Simulation summary

[ωB97M-V//ωB97X-D3(BJ)] protonolysis reaction SiHCl(CH3)2(g) + HCl(g) → SiHCl2CH3(g) + CH4(g): reaction enthalpy at 298 K = -94.1 kJ/mol, Gibbs energy of reaction at 100 °C and 1 bar = -91.8 kJ/mol, Gibbs energy of reaction at 200 °C and 1 bar = -91.0 kJ/mol, Gibbs energy of reaction at 300 °C and 1 bar = -90.0 kJ/mol, Gibbs energy of reaction at 400 °C and 1 bar = -88.8 kJ/mol
[DFT (r2SCAN)] W_Ga-substituted α-Ga2O3 (R-3c) at an W fraction of 1.56% on the Ga site, 6.5×10²⁰ cm⁻³, periodically doped with neutral impurities, r2SCAN cell parameters from before doping (remark: not checked against measurements): mean linear lattice strain if the cell were freed = 0.155 %, lattice strain along c if the cell were freed = 0.118 %, lattice strain perpendicular to c if the cell were freed = 0.173 %, linear lattice strain per dopant density = 2.39 Å³, calculated change in the band gap from the dopants' lattice strain alone = -0.053 eV
[PBEsol on HSE06 geometries] diamond (C), nearest-neighbor Si_C–C_i pair, charge +1, spin 1/2, about Cs symmetry, nucleus: C with 3 C at 1.30 to 1.44 Å, part of the defect and with the most spin: isotropic ¹³C hyperfine coupling a = 112 MHz, axial ¹³C hyperfine coupling b (A∥ = a + 2b) = 60.7 MHz, net spin on the atom (in its Voronoi cell) = 0.516 electrons
[rev-vdW-DF2] reaction CO* → C* + O* on Ni/Si-terminated NiSi(111) precovered with 8.6 CO per nm², 1.16 nm² surface supercell (remark: the barrier may be far too high, as the path may not begin at the reactant's lowest pose; the surface itself rearranges; the layer rearranges into a higher form than its reference, and a lower one may exist): C-O distance in the transition state (breaking bond) = 2.18 Å, magnitude of the transition state's imaginary frequency (rigid slab) = 264 cm-1, net Bader charge on the adsorbate in the transition state = -2.80 e, zero-point correction to the forward barrier = -0.06 eV
[optB88-vdW on rev-vdW-DF2 geometries] bare (10-10) surface of AlN, ordered monolayer of the amine C6H7N (R-NH2 → RNH2*, R = phenyl), Γ = 3.24 molecules nm⁻², 1/cell (remark: not checked against measurements; protons moved, so the layer isn't quite the equation's product): reaction energy per molecule (from the uncoated surface and the gas, negative if favourable) = -3.33 eV
[rev-vdW-DF2//r²SCAN+rVV10] H-terminated GaN(0001), neutral Ca atom on Ga's site, H coverage of 3/4 monolayer, surface supercell of 1.05 nm² (remark: r2SCAN+rVV10 missed its lab check; includes a rearrangement of the surface; may include the trapping of the dopant's carrier; other bonds change too; the polar slab has an unscreened field): segregation energy from the fifth atomic layer to the top atomic layer (a covered site) (negative if favourable) = -1.67 eV
[r²SCAN + dilute-defect thermodynamics] Al6Re (space group Cmcm), 0.2 at.% excess Al (remark: this method missed its lab check on diffusion in compounds): effective activation energy at 300 °C of diffusion by the Al vacancy, formation plus migration (along c) = 1.93 eV, effective activation energy at 300 °C of diffusion by the Al interstitial, formation plus migration (along c) = 1.60 eV
[LAK with a full core hole on r²SCAN geometries] indium gallium oxide (amorphous, 2 In per 1 Ga), O atom (neighbours In at 2.11 Å (which has 5 O), In at 2.12 Å (6 O), In at 2.29 Å (5 O), In at 2.57 Å (6 O); 2.57 Å from the defect) at an O vacancy (charge 0; the missing O was bonded to 3 In; nearest metals In at 1.6 Å, In at 1.9 Å, In at 2.3 Å, In at 3.3 Å and In at 3.5 Å), 1 eV broadening, energies calibrated against the measured ZnO peak (remark: not checked against measurements; a learned potential made the glass): peak cross-section of the O K-edge absorption (1st of 4 peaks) = 0.97 Mb, peak cross-section of the O K-edge absorption (2nd of 4 peaks) = 0.78 Mb, peak cross-section of the O K-edge absorption (3rd of 4 peaks) = 0.73 Mb, peak cross-section of the O K-edge absorption (4th of 4 peaks) = 0.52 Mb
[hybrid DFT (HSE06)] interstitial O in a stack of amorphous HfO2 and amorphous SiO2 between TiN(001) electrodes with 1.7 more O per nm², 9.4 Å from the electrode's outer plane at interface 1 (with the amorphous HfO2) and 2.8 Å from the boundary between the oxides, in the amorphous HfO2, 8.6×10¹³ per cm² (remark: one site in one model; includes another atom's leaving its site; the charge is unsure): charge state at the electrode's Fermi level = -2 e
[DFT (r2SCAN)] heavily Zn-doped Si3Ge (P-4m2) with 2.08% substitution on the Si sublattice (7.5×10²⁰ cm⁻³), ordered alloy host, neutral dopants in a periodic supercell, site with 2 Si and 2 Ge neighbors, lattice fixed at undoped r2SCAN values, C2v site, without spin-orbit coupling (remark: not checked against measurements; another form is close in energy, and other methods may prefer it; the Fermi level is uncertain): Fermi level below the valence band edge = 0.354 eV, Fermi level below the conduction band edge = 0.751 eV
[r²SCAN+rVV10] Si0.5Ge0.5(100), with OH on each dimer's Si and H on its Ge, on alternate sides of the row, band of the O-H stretch of hydrogen-bonded OH bonded to Si (2 modes per cell) at the reacting site after the step O-H* + MoO2Cl2 → O-MoO2Cl* + HCl, 1.2 nm² cell (remark: not checked against measurements; one random arrangement of the alloy; the product may have lower forms): infrared intensity (per cell, field normal to the surface) = 41 km/mol
[ωB97X-D3(BJ)] transition state of the gas-phase ligand exchange Mo(CH2CHCH2)Cp(CO)2 + TiCl4 → MoCpCl(CO)2 + Ti(CH2CHCH2)Cl3, reaction step 2 of 2 on the singlet potential energy surface: Ti-C distance (bond that the reaction forms) = 2.07 Å, Ti-C Mayer bond order (bond that the reaction forms) = 1.17